Calculated properties

The (100) surface of CrB-type YGe [Cmcm] (10.6 Å film) was studied in optPBE-vdW, where its density of states N(E) averaged over approximately EF ± 0.2 eV equals 0.765 states/eV per atom.